First-principles data

r2SCAN meta-GGA predicts that glide by [1$\bar{1}$0] on the (001) slip plane of AsNb (I4$_1$md) (interlayer distance across the slip plane: 1.97 Å) has a slip vector magnitude of 4.891 Å.